At the r2SCAN+rVV10 level, the band of the antisymmetric C-H stretch of CH2 bonded to two C (2 modes per cell) at the reacting site after the step O-H* + SiMe3(NC4H8) → O-SiMe2(NC4H8)* + CH4 on low-cristobalite SiO2(101) (single-silanol coverage: 4.9 nm⁻²) (computational cell 1.6 nm² in area) (remark: such values missed their lab check in r2SCAN+rVV10; the product may have lower forms) shows a harmonic vibrational frequency of the band's lowest mode of 3090 cm-1 and a harmonic wavenumber of the highest mode in the band of 3108 cm-1.